Calculated properties

platinum dialuminide (Fm-3m), interstitial Pt; DFT-PBEsol (remark: the same calculation in r2SCAN missed its lab check on diffusion in compounds); activation barrier for hopping 2.51 eV; E_a of diffusion including the defect formation energy, stoichiometric compound at 300 °C 2.87 eV